Q: What does rev-vdW-DF2//r²SCAN+rVV10 give for the reaction Hf(NEtMe)4 → C12H31HfN4* + H* (by C-H scission; Hf(NEtMe)4 = tetrakis(ethylmethylamido)hafnium) at a full inhibitor layer of pyridine (bound by pyridine → C5H4N* + ½ H2; 4.7 per nm²), less one molecule per cell, on clean W(110) (1.48 nm² supercell) (remark: not checked against measurements; the inhibitors move aside, over an unknown barrier)?
A: The E_TS relative to the separated reactants is 0.76 eV, the energy barrier with respect to the adsorbed state is 1.69 eV, the inhibitor-induced shift in transition-state energy (inhibited minus uninhibited surface, each at its best site) is 3.58 eV and the reaction energy to the adsorbed products, relative to the separated reactants is -0.21 eV.

Q: What does rev-vdW-DF2//r²SCAN+rVV10 give for the reaction Mo(CO)6 → MoC6O6(NH2)* (in which the surface's Si-N bond parts, with what it took from the surface in brackets) at a full inhibitor layer of pivalic acid (bound by tBuCOOH + NH2* → C5H9O2* + NH3; 3.4 per nm²) on a-Si3N4 surface bearing 4.3 NH2 groups and 4.3 NH groups per nm² (1.16 nm² supercell) (remark: not checked against measurements; from a constrained structure, not a true saddle; its edge-sharing tetrahedra may be unusually reactive; one patch of a glass that a learned potential made; the slab has a lower form)?
A: The E_TS relative to the separated reactants is 5.00 eV, the energy barrier with respect to the adsorbed state is 5.31 eV and the inhibitor-induced shift in transition-state energy (inhibited minus uninhibited surface, each at its best site) is 3.96 eV.